Simulation summary

| crystal | symmetry | case | method | remark | mean density of states in a window of roughly ±0.4 eV centred on E_F [states/eV per atom] |
|---|---|---|---|---|---|
| 1T-titanium(IV) sulfide | - | point defect Ir_Ti, site fraction 1/9 | rVV10 | - | 0.285 |
| Mo3 O8 Zn2 | No. 186 | point defect As_O (next to 2 Mo and 1 Zn), site fraction 1/16 | PBEsol | doubtful: the cells may differ in a second way, such as a distortion that only some of them made, so their differences needn't come from the stated change | 0.177 |